DFT results

When hexagonal BaSiC$_{3}$ [P6$_{3}$/mmc] is calculated with r²SCAN, the G-modulus is 62 GPa and the Young's modulus E is 156 GPa.

When cubic Ba$_{4}$Bi$_{3}$ [I$\bar{4}$3d] is calculated with GGA-PBEsol, the G-modulus is 13 GPa and the Young's modulus E is 35 GPa.

When triclinic KTl$_{3}$Zn$_{2}$B$_{4}$O$_{10}$ [P$\bar{1}$] is calculated with r²SCAN, the G-modulus is 9 GPa and the Young's modulus E is 24 GPa.

When CoAl$_{2}$O$_{4}$ spinel is calculated with r2SCAN+U+rVV10, the G-modulus is 100 GPa and the Young's modulus E is 259 GPa. In the lab, CoAl2O4 (Fd-3m) shows a Young's modulus of 285 GPa (ceramic, 298 K, extrapolated to zero porosity).